{"formula": "MgCd2Sc6In3", "sg": "C2/m", "xc": "MACE-MPA-0 (machine-learned potential)", "formation energy [eV per atom]": -0.35}
{"formula": "Cr2VWN4", "sg": "P3m1", "xc": "RPA@r2SCAN", "formation energy [eV per atom]": -0.38}
{"formula": "Cu2I4BrCl", "sg": "Pm", "xc": "PET-OMAD-S+D3(BJ) (machine-learned potential)", "formation energy [eV per atom]": -0.47}
{"formula": "Fe7InN2", "sg": "P4/mmm", "xc": "DFT (r2SCAN)", "remark": "doubtful: it includes the strain energy of another functional's geometry", "formation energy [eV per atom]": 0.00}
{"formula": "PtPd2Al", "sg": "Fmmm", "xc": "MACE-MPA-0 (machine-learned potential)", "formation energy [eV per atom]": -0.67}
{"formula": "Rh2NiCu2Al5", "sg": "Cm", "xc": "DFT (PBEsol)", "formation energy [eV per atom]": -0.56}
{"formula": "cubic ZrO2", "sg": "Fm-3m", "xc": "DFT (r2SCAN)", "remark": "doubtful: it includes the strain energy of another functional's geometry", "formation energy [eV per atom]": -3.71, "experiment": "ZrO2 (monoclinic, P21/c): formation enthalpy -258.5 kcal/mol, or -3.737 eV/atom (298 K)"}
{"formula": "PtNi2Al3", "sg": "P4/mmm", "xc": "DFT (PBEsol)", "formation energy [eV per atom]": -0.76}
{"formula": "CoNi2InSb", "sg": "P3m1", "xc": "PET-OMat-S (machine-learned potential)", "formation energy [eV per atom]": -0.02}
{"formula": "Y3PdNiCuGa3", "sg": "P-6", "xc": "DFT (PBEsol)", "formation energy [eV per atom]": -0.70}
{"formula": "Nb2V2B3", "sg": "C2/m", "xc": "hybrid DFT (HSE06)", "formation energy [eV per atom]": -0.51}
{"formula": "LiGaSTe", "sg": "Cc", "xc": "LAK", "remark": "doubtful: it includes the strain energy of another functional's geometry", "formation energy [eV per atom]": -0.98}
{"formula": "C40 NbSi2", "sg": "P6422", "xc": "PET-OMat-S (machine-learned potential)", "formation energy [eV per atom]": -0.54, "experiment": "formation enthalpy -138.2 kJ/mol, or -0.4774 eV/atom"}
{"formula": "KAg2AuS2", "sg": "C2/c", "xc": "DFT (r2SCAN)", "formation energy [eV per atom]": -0.51}
{"formula": "MgRh6Ni", "sg": "C2/m", "xc": "OFR2", "remark": "doubtful: it includes the strain energy of another functional's geometry", "formation energy [eV per atom]": -0.08}
{"formula": "Sr3Bi2Te6", "sg": "R-3m", "xc": "DFT (LDA)", "remark": "doubtful: it includes the strain energy of another functional's geometry", "formation energy [eV per atom]": -1.08}
{"formula": "Sn2Ge6Se6TeS", "sg": "Imm2", "xc": "optPBE-vdW", "remark": "doubtful: it includes the strain energy of another functional's geometry", "formation energy [eV per atom]": -0.27}
{"formula": "PtAgF6", "sg": "R-3", "xc": "DFT (r2SCAN)", "formation energy [eV per atom]": -1.45}
{"formula": "Pd2PtC2", "sg": "C2", "xc": "PET-OMat-S (machine-learned potential)", "formation energy [eV per atom]": 0.75}
{"formula": "MgZn6S7", "sg": "R3m", "xc": "TM", "remark": "doubtful: it includes the strain energy of another functional's geometry", "formation energy [eV per atom]": -0.87}
{"formula": "Ta5V3N8", "sg": "Amm2", "xc": "DFT (PBEsol)", "formation energy [eV per atom]": -1.25}
{"formula": "Zr4TiSe5", "sg": "C2/m", "xc": "BLYP", "remark": "doubtful: it includes the strain energy of another functional's geometry", "formation energy [eV per atom]": -1.09}
{"formula": "PrPtPdMg", "sg": "P6_3mc", "xc": "DFT (PBEsol)", "formation energy [eV per atom]": -0.78}
{"formula": "MnCoGe", "sg": "P-62m", "xc": "DFT (LDA)", "remark": "doubtful: it includes the strain energy of another functional's geometry", "formation energy [eV per atom]": -0.12}
{"formula": "InGaAl8As4Bi6", "sg": "Pm", "xc": "PET-MAD-S 1.6 (machine-learned potential)", "formation energy [eV per atom]": -0.17}
{"formula": "Cs2BaGe2Te4", "sg": "C2/m", "xc": "DFT (r2SCAN)", "formation energy [eV per atom]": -0.94}
{"formula": "SbAl7P2As6", "sg": "Pm", "xc": "PBEsol+D3(BJ)", "remark": "doubtful: it includes the strain energy of another functional's geometry", "formation energy [eV per atom]": -0.25}
{"formula": "Pt2SeS", "sg": "P4/mmm", "xc": "MACE-MPA-0 (machine-learned potential)", "formation energy [eV per atom]": 0.05}
{"formula": "TiWCo5RuAl4", "sg": "Pmmm", "xc": "optPBE-vdW", "remark": "doubtful: it includes the strain energy of another functional's geometry", "formation energy [eV per atom]": -0.43}
{"formula": "WInO4", "sg": "P-3m1", "xc": "DFT (PBEsol)", "formation energy [eV per atom]": -1.86}
{"formula": "TaNbAsSb", "sg": "Cm", "xc": "DFT (r2SCAN)", "formation energy [eV per atom]": -0.40}
{"formula": "CoPt3GeSi3", "sg": "Pm", "xc": "DFT (PBEsol)", "formation energy [eV per atom]": -0.66}